DFT results

Compound & Space group & System & Method & Remark & E$_f$ [eV/atom] & expt. \\
\hline
sodium metaborate & P2$_1$/c & - & PBEsol & - & -2.28 & NaBO2 (R-3c): formation enthalpy -977 kJ/mol (298 K) \\
AgGaMg$_2$S$_2$Se$_2$ & Pmn2$_1$ & - & PET-MAD-S 1.6 (machine-learned potential) & - & -1.08 & - \\
AsW & P6$_3$mc & - & r2SCAN+rVV10 & doubtful: it includes the strain energy of another functional's geometry & 0.51 & - \\
In$_3$PSb$_2$ & I-4m2 & - & PBE & - & -0.12 & - \\
C$_2$Li$_4$N$_3$P & Amm2 & - & PBE & doubtful: it includes the strain energy of another functional's geometry & -0.48 & - \\
O$_4$RuTi & Cmmm & - & MACE-MPA-0 (machine-learned potential) & - & -2.07 & - \\
AlAsGa$_3$P$_3$ & Amm2 & - & PBE & - & -0.44 & - \\
S$_2$Sc$_6$Se$_3$Te$_4$ & - & atomically thin sheet & PBE & doubtful: it includes the strain energy of another functional's geometry & -1.50 & - \\
GaInSe$_2$ & R3m & - & r2SCAN+rVV10 & doubtful: it includes the strain energy of another functional's geometry & -0.63 & - \\
CdGe$_2$MgO$_8$Zn$_2$ & Imm2 & - & RPBE & doubtful: it includes the strain energy of another functional's geometry & -1.45 & - \\
FeLa$_3$O$_6$ & R3 & - & RPBE & doubtful: it includes the strain energy of another functional's geometry & -2.69 & - \\
BiSSc$_3$Se$_2$Te$_3$ & - & atomically thin sheet & LDA & doubtful: it includes the strain energy of another functional's geometry & -1.18 & - \\
hexagonal cadmium(II) sulfide & - & - & PBE & - & -0.66 & formation enthalpy -144 kJ/mol, or -0.746 eV/atom (298 K) \\
GeSi$_5$ & Imm2 & - & SCAN & doubtful: it includes the strain energy of another functional's geometry & 0.01 & - \\
C$_2$HfN$_6$Zr$_7$ & Pm & - & PET-OMAD-S (machine-learned potential) & - & -1.75 & - \\
Al3Ag & Pm-3m & - & PET-MAD-S 1.6 (machine-learned potential) & - & 0.01 & - \\